1. shorted ZrO2-based FeCAP (Pca21 phase, (001) orientation) with CoSi2(001) electrodes terminated by cobalt, 8 cation planes thick, fluorite-type CoSi2 strained to fit the film, abrupt single-domain model, polarization counted from cubic fluorite, at the interface that the polarization points toward: r2SCAN+rVV10 (remark: not checked against measurements; the film reconstructed here) number of contacts from film O to electrode Co, normalized by interface area 7.5 per nm², closest O(film)···Co(electrode) contact 1.89 Å, average O(film)–Co(electrode) bond length 1.90 Å, number of contacts from film Zr to electrode Co, normalized by interface area 30.0 per nm², closest Zr(film)···Co(electrode) contact 2.90 Å, average Zr(film)–Co(electrode) bond length 3.13 Å
2. metal–ferroelectric–metal stack (P4mm PbTiO3 (001) film, CoAl (001) electrodes with Co termination, short-circuited), 17 cation planes thick, ending in TiO2, CsCl-type CoAl strained to fit the film, abrupt single-domain model, at the interface that the polarization points toward: r2SCAN+rVV10 (remark: not checked against measurements) number of contacts from film O to electrode Co, normalized by interface area 13.3 per nm², closest O(film)···Co(electrode) contact 1.92 Å, average O(film)–Co(electrode) bond length 1.92 Å, number of contacts from film Ti to electrode Co, normalized by interface area 26.6 per nm², closest Ti(film)···Co(electrode) contact 2.58 Å, average Ti(film)–Co(electrode) bond length 2.58 Å
3. metal–ferroelectric–metal stack (P4mm BaTiO3 (001) film, CoAl (001) electrodes with Co termination, short-circuited), 16 cation planes thick, ending in TiO2 below and BaO above, CsCl-type CoAl strained to fit the film, abrupt single-domain model, polarized toward the top interface, at the interface that the polarization points away from: r2SCAN+rVV10 (remark: not checked against measurements) number of contacts from film O to electrode Co, normalized by interface area 12.7 per nm², closest O(film)···Co(electrode) contact 1.87 Å, average O(film)–Co(electrode) bond length 1.87 Å, number of contacts from film Ti to electrode Co, normalized by interface area 25.4 per nm², closest Ti(film)···Co(electrode) contact 2.78 Å, average Ti(film)–Co(electrode) bond length 2.78 Å